First-principles data

* SiO₂ on (001)-oriented Si (structure model 2), Si dangling bond (backed by three Si, a centre of the Pb family) near the interface, 1.2 Å into the Si from interface 2, total charge 0, reaction: Si-H + H′2 → Si-H′ + HH′: r2SCAN+rVV10 + transition-state theory with a kT/h prefactor (remark: one path at one site in one model; the reactants have a lower arrangement; the same calculation in HSE06 missed its lab check) log10(kf/s⁻¹) with zero-point energy correction at 125 °C -16.1, log10(kf/s⁻¹) with zero-point energy correction at 400 °C -4.0
* near-interface oxygen vacancy in a-HfO₂/a-InGa₃Zn₂O₈, 2.0 Å into the amorphous HfO2 from interface 1, total charge +1, reaction: H in the O vacancy → the vacancy + H on a nearby anion: HSE06 + transition-state theory with a kT/h prefactor (remark: one path at one site in one model; may include a change elsewhere in the stack; not checked against measurements) log10(kf/s⁻¹) with zero-point energy correction at 125 °C -6.1, log10(kf/s⁻¹) with zero-point energy correction at 400 °C 1.9
* a Si dangling bond (backed by two Si and one O) near the interface of HfO2 on Si(001), 0.6 Å into the Si from interface 2, the lower (001) face of Si against HfO2, total charge +1, reaction: Si-H + H on an anion → bare Si + H2: HISS + transition-state theory with a kT/h prefactor (remark: one path at one site in one model; the reactants have a lower arrangement; the same calculation in HSE06 missed its lab check) log10(kf/s⁻¹) with zero-point energy correction at 125 °C -7.8, log10(kf/s⁻¹) with zero-point energy correction at 400 °C 0.9
* a C dangling bond (backed by three Si) near the interface of Al2O3 on 4H-SiC(0001), 1.0 Å into the 4H-SiC from interface 2, the C face, (000-1), of 4H-SiC against Al2O3, total charge +1, reaction: among the atoms of C-H + H in a bond of the channel, a step that breaks C-Si, C-H and Si-H and forms C-H, C-Si and O-Al: r2SCAN + transition-state theory with a kT/h prefactor (remark: one path at one site in one model; a more direct path may be much lower; the same calculation in HSE06 missed its lab check) log10(kf/s⁻¹) with zero-point energy correction at 125 °C 1.0, log10(kf/s⁻¹) with zero-point energy correction at 400 °C 6.1, log10(k_rev/s⁻¹) with zero-point energy correction at 125 °C 6.9, log10(k_rev/s⁻¹) with zero-point energy correction at 400 °C 9.6
* Si DB (back bonds: 2 Ge, 1 Si) near the HfO₂/SiO₂/Si₀.₇₅Ge₀.₂₅(001) interface (Si₀.₇₅Ge₀.₂₅ pseudomorphic to Si), 0.6 Å into the Si0.75Ge0.25 from interface 4, the lower (001) face of Si0.75Ge0.25 against SiO2, total charge +1, reaction: Si-H + H on an anion → bare Si + H2: r2SCAN + transition-state theory with a kT/h prefactor (remark: one path at one site in one model; the same calculation in HSE06 missed its lab check) log10(kf/s⁻¹) with zero-point energy correction at 125 °C 9.7, log10(kf/s⁻¹) with zero-point energy correction at 400 °C 11.2
* an O vacancy near the interface of amorphous SiO2 on amorphous InGaZnO4, 5.5 Å into the amorphous SiO2 from interface 1, total charge +1, reaction: among the atoms of Si-H-Si, a step that breaks O-Si and Si-H and forms In-O, O-H and Si-Si: HSE06 + transition-state theory with a kT/h prefactor (remark: one path at one site in one model; a more direct path may be much lower; not checked against measurements) log10(kf/s⁻¹) with zero-point energy correction at 125 °C -51.8, log10(kf/s⁻¹) with zero-point energy correction at 400 °C -25.1, log10(k_rev/s⁻¹) with zero-point energy correction at 125 °C -32.2, log10(k_rev/s⁻¹) with zero-point energy correction at 400 °C -13.6
* regular O site near the interface between amorphous InGaZnO₄ and amorphous HfO₂ on top of it, 5.7 Å into the amorphous HfO2 from interface 1, total charge +1, reaction: O-H → H on another O, sought towards the channel's middle: HISS + transition-state theory with a kT/h prefactor (remark: one path at one site in one model; an end point may not be fully relaxed; not checked against measurements) log10(kf/s⁻¹) with zero-point energy correction at 125 °C 6.2, log10(kf/s⁻¹) with zero-point energy correction at 400 °C 9.2
* near-interface Si dangling bond backed by three Si, Si₂N₂O on Si(001), 1.0 Å into the Si from interface 2, total charge 0, reaction: Si• + H2 → Si-H + H: r2SCAN + transition-state theory with a kT/h prefactor (remark: one path at one site in one model; the released atom ends up bonded, not free; an end point may not be fully relaxed; the same calculation in HSE06 missed its lab check) log10(kf/s⁻¹) with zero-point energy correction at 125 °C 4.7, log10(kf/s⁻¹) with zero-point energy correction at 400 °C 8.3